DFT results

W3C2 (#63) | PBEsol | V/N 11.3 Å^3/atom
Sn3CoNi12 (P4/mmm) | r2SCAN | magnetization M 0.33 μB/atom
BaAlInPo4 (P4222) | PBEsol | formation energy -0.58 eV/atom
ZrNiGe (Pnma), +2% uniaxial strain along [010] | PBEsol+DMFT | largest lasting magnetic moment of any d shell in the paramagnetic regime 0.052 μ_B | largest instantaneous d-shell magnetic moment 1.014 μ_B | mass enhancement m*/m 1.183
Ti4AlC2S (P-6m2) | PBEsol | formation energy -1.07 eV/atom
Hf5TaVC3 (#156), pressure: 1.5 GPa | PBEsol | V/N 15.4 Å^3/atom
TaMoC2 (#187), shear strain of +4.5% between the [0001] and [11-20] directions | PBEsol+DMFT | largest lasting magnetic moment of any d shell in the paramagnetic regime 0.086 μ_B | largest instantaneous d-shell magnetic moment 1.706 μ_B | mass enhancement m*/m 1.024
AlGa4NP4 (#160), -3% isotropic strain within the (0001) plane | PET-OMat-S (machine-learned potential) | E(ε) − E(0) 20.96 meV per atom | avg. in-plane stress (+ = tension) -6.208 GPa
Co3Pt4Cu5 (#156), uniaxial strain ∥ [11-20]: -0.75% | HISS | magnetization M 0.42 μB/atom
SrW2S6 (#12) | LDA | electron effective mass 0.50 m_e
vanadium(II) sulfide (#225) | RPA@PBEsol (remark: not the ground state; doubtful: it includes the strain energy of another functional's geometry) | formation energy -0.79 eV/atom; vs experiment: VS (phase not stated): formation enthalpy = -188 kJ/mol (298 K)
TiS2O6 (#164) | HSE06+BSE | binding energy E_bind of the lowest momentum-direct exciton 0.767 eV | optical gap (lowest bright exciton) 2.686 eV
YScNb3C4 (#8) | GAM | average DOS within approximately ±0.2 eV of the Fermi level 0.331 states/eV per atom
GeO (Pmma) | r2SCAN+D3(BJ) | R(589 nm) 15.09 % | refractive index at a wavelength of 589 nm 1.889 | optical extinction coefficient at a wavelength of 589 nm 0.743 | refractive index at a wavelength of 193 nm 2.200 | optical extinction coefficient at a wavelength of 193 nm 1.205; vs experiment: GeO (amorphous): refractive index = 1.78
InSnO3 (#162) | HSE12 | optical absorption threshold at 10 per micron 3.958 eV | R(589 nm) 10.75 % | refractive index at a wavelength of 589 nm 1.976 | optical extinction coefficient at a wavelength of 589 nm 0.000 | refractive index at a wavelength of 193 nm 1.907 | optical extinction coefficient at a wavelength of 193 nm 0.976
LaIr2Al2 (#139) | r2SCAN | bulk modulus K 119 GPa
SrAl6 (#123) | LDA | average DOS within approximately ±0.2 eV of the Fermi level 0.330 states/eV per atom
CaTi2O5 (#2) | HSE06 | theoretical energy gap 4.46 eV
RhPdIn2 (#123), starting from P4/mmm structure 2 | vdW-DF-cx (remark: doubtful: it includes the strain energy of another functional's geometry) | formation energy -0.47 eV/atom
InB3P3As (Cm), at 6 GPa | PBEsol | V/N 14.4 Å^3/atom
Pd2PtC2 (#5) | HSE06 | theoretical energy gap 0.00 eV
Sn3PtNi12 (P4/mmm) | MACE-MPA-0 (machine-learned potential) | G_H 80.65 GPa | modulus of elasticity (Hill average) 210.1 GPa | C11 257.7 GPa | C12 137.6 GPa | C13 142.1 GPa | C33 238.0 GPa
AgMnTiSe4 (#74) | PBEsol+DMFT | theoretical energy gap 0.00 eV
Mn2CoInN (#123), -2% isotropic strain within the (001) plane | PBEsol | V/N 11.0 Å^3/atom